{"compound": "monoclinic C₈H₆CaO₅", "space_group": "No. 14", "method": "r2SCAN+rVV10 shifted to the HSE06 gap", "refractive index in the long-wavelength limit": 1.70, "high-frequency dielectric constant": 2.89, "real refractive index (589 nm)": 1.74, "birefringence Δn at long wavelengths": 0.164, "birefringence value (Δn) at λ = 589 nm": 0.189, "Abbe number": 26}